Computed values

We ran HSE06 hybrid DFT on MgAl2O4 (space group #160) (remark: doubtful) and found that its hole eff. mass (directional harmonic avg.) is 2.091 m0.
When SbSeBr (space group P3m1) is calculated with PET-OMat-S+D3(BJ) (machine-learned potential), the formation energy is -0.55 eV atom⁻¹.
We ran DFT (PBEsol) on Cu4CdHgBr8 (space group #38) and found that its absorption index k at 193 nm is 0.667.
When Pb4SnSe2Te3 (space group R3m) (at 2 GPa) is calculated with HSE06 hybrid DFT, the computed band gap is 0.57 eV.
We ran rev-vdW-DF2 on ReMo2PtTe8 (space group P2/m) and found that its average nearest-neighbor distance at the 6-coordinate Re site is 2.681 Å.
When Ba2ZrGeO6 (space group P4/mmm) (P4/mmm order with 33% unlike pairs) is calculated with DFT (PBEsol), the ΔE relative to the Fm-3m configuration is 52.49 meV per atom.
When SnHg3Se2Te2 (space group Cmm2) is calculated with PET-MAD-S 1.6+D3(BJ) (machine-learned potential), the lowest ω_opt(Γ) (< 0 if imaginary) is 14.65 1/cm.
When CdGaSbS (space group #160) is calculated with DFT-LDA (remark: doubtful: it includes the strain energy of another functional's geometry), the formation energy is -0.38 eV atom⁻¹.
We ran DFT (PBEsol) on CoPt3Ni3 (space group #44) and found that its density ρ is 15.44 g cm⁻³, its average nearest-neighbor distance is 2.495 Å, its cell parameter a is 2.651 Å, its b is 3.579 Å, its unit-cell parameter c is 18.59 Å and its average first-shell bond length around the Pt site is 2.639 Å.
When Lu3Si5N9O (space group #57) is calculated with r2SCAN meta-GGA, the hole eff. mass (directional harmonic avg.) is 0.961 m0.
We ran PBEsol+DMFT on MnNi6Ga (space group #123) (-1.6% uniaxial deformation along [001]) and found that its largest lasting magnetic moment of any d shell in the paramagnetic regime is 3.249 μB and its max. d-shell μ_inst is 3.482 μB.
We ran HSE06 hybrid DFT on Ca2HfSe4 (space group #11) and found that its formation energy is -1.74 eV atom⁻¹.
We ran r2SCAN meta-GGA on MgZnTe2 (space group #31) and found that its cell volume per atom is 31.1 A^3/atom.
We ran MACE-MPA-0 (machine-learned potential) on Zr4Si4Te2SeS (space group #44) and found that its ΔE relative to the I4mm configuration is 8.050 meV per atom.
When Ca2Pt2Al (space group Immm) (+1.5% uniaxial strain along [001]) is calculated with BLYP, the cell volume per atom is 22.6 A^3/atom.
We ran rev-vdW-DF2 on Bi4Sb2Se3 (space group #164) and found that its formation energy is -0.16 eV atom⁻¹.
We ran r2SCAN meta-GGA on Ag2HgGeSe2Te2 (space group #1) and found that its cell volume per atom is 29.4 A^3/atom.
When FeRu2Rh (space group #119) is calculated with DFT (PBEsol) (remark: not the ground state), the average DOS within approximately ±0.2 eV of the Fermi level is 1.223 states/eV per atom, the average v_F is 3.598 10⁵ m/s, the spin polarization around the Fermi energy is 9.22 %, the largest single-site spin moment (m_max) is 2.112 μB, the magnetocrystalline anisotropy energy (positive for an easy axis) is 0.033 meV per atom and the magneto-crystalline anisotropy energy (MAE) per volume (positive values favour an easy axis) is 0.414 MJ/m³.
We ran r2SCAN meta-GGA on In5N3As2 (space group #139) (at 12 gigapascals) and found that its (V − V_0)/V_0 is -11.45 %.
When Nb4VRh5 (space group #123) is calculated with BEEF-vdW (remark: doubtful: it includes the strain energy of another functional's geometry), the formation energy is -0.40 eV atom⁻¹.
We ran MS1 on CsNiO2 (space group #63) (magnetic ordering: ferromagnetic) and found that its largest single-site spin moment (m_max) is 0.618 μB.
We ran PBEsol+D3 on InGaZnO4 (space group #160) ((10-10) plane strained biaxially by +0.5%) (remark: doubtful) and found that its hole eff. mass (directional harmonic avg.) is 1.130 m0.
We ran PET-OMAD-S (machine-learned potential) on BeMg3S2Se2 (space group R3m) (-0.75% biaxial strain in the (10-10) plane) and found that its total energy per atom referenced to zero strain is 0.626 meV per atom and its average in-plane stress (σ_xx + σ_yy)/2 (tensile > 0) is -0.636 GPa.
When ZrO2 (space group Pca21) (+1.5% biaxial strain in the (010) plane) is calculated with revTPSS, the hole eff. mass (directional harmonic avg.) is 2.157 m0.